Simulation summary

Si-terminated C49-TiSi2(021) slab with O in a subsurface interstitial position, axes a < c < b, the most weakly bound atom of an adsorbed layer of 9.8 O atoms/nm² (8 per cell), with the others left on the surface, most stable site up to 2.37 Å deep by rev-vdW-DF2 (remark: the real surface would probably be partly covered by its own adatoms; the layer reconstructs the surface, and other reconstructions may be lower; a whole plane shifted sideways, so it may depend on the slab's size; metastable, as a structure with another adatom moved lies over 1 eV lower) -> vibrational frequency of O in the fixed host (lowest of three modes) 351 cm⁻¹, vibrational frequency of O in the fixed host (middle of three modes) 431 cm⁻¹, vibrational frequency of O in the fixed host (highest of three modes) 703 cm⁻¹